Calculated properties

crystal	system	functional	remark	electron affinity [eV]
ZrPtS2Se2	sheet, +0.8% biaxial strain in its plane	GGA-PBE	doubtful	5.2
In5GaSe6	isolated sheet	r²SCAN	doubtful	4.2
Bi2InSbTe6	isolated sheet, +1% biaxial strain in its plane	PW91	doubtful	5.0
WMoS2Se2	sheet	revPBE	-	3.8
MoTe2	sheet, +2.4% biaxial strain in its plane	HSE06@PBE	-	3.5
WMoS4	sheet, +1% uniaxial strain in its plane, at right angles to a shortest lattice vector	GGA-PBEsol	-	4.1
WTe2 (tungsten(IV) telluride)	isolated sheet, +1.5% uniaxial strain along a shortest lattice vector	HSE06@PBE	-	3.2
MnTiCl6	isolated sheet	HSEsol	-	5.3
BiSb3Se3Te3	isolated sheet	GGA-PBEsol	doubtful	4.4
As	sheet	PBE+D3	-	3.5
Al6TeSe3S2	isolated sheet	GGA-PBEsol	doubtful	4.0
AgBiCl4	isolated sheet	RPBE+D3	-	4.6
In2SeS	sheet	HSE06@PBE	doubtful	4.1
GeSSe	isolated sheet, on the lattice of SnSSe	optB88-vdW	doubtful	6.2
ordered GaTe0.25Se0.25S0.5	isolated sheet	r²SCAN	doubtful	4.0
ordered PbTe0.75Se0.25	isolated sheet	LDA	doubtful	3.9
GeSb2Se2Te2	sheet	HSE06@PBE	doubtful	5.1
ordered MoS0.5Se1.5	isolated sheet, +0.8% biaxial strain in its plane	LDA	doubtful	4.4
ordered W0.5Mo0.5Se2	isolated sheet, +3.6% uniaxial strain in its plane, at right angles to a shortest lattice vector	GGA-PBEsol	-	3.9
ordered Sb2S1.5Te1.5	isolated sheet, +2% biaxial strain in its plane	HSEsol	doubtful	5.2
MoSSe	sheet	HSEsol	doubtful	4.4
ordered Hf0.5Ti0.5Se2	isolated sheet, +1.5% biaxial strain in its plane	GGA-PBE	-	5.3
Sb2Se2Te	sheet	LAK	doubtful	4.8
SnPtS2Se2	sheet	rev-vdW-DF2	doubtful	4.6